DFT results

compound; symmetry; case; functional; result
Cu3AgIn; Cm; under an applied pressure of 20 GPa; r²SCAN; mean density of states in a window of roughly ±0.2 eV centred on EF 0.257 states/eV per atom
SrAuSb; P-6m2; uniaxially strained by -0.8% along [11-20]; r²SCAN; "mean density of states in a window of roughly ±0.2 eV centred on EF 0.152 states/eV per atom; energy relative to the unstrained structure 0.614 meV per atom; uniaxial tensile stress (negative in compression) -0.832 GPa"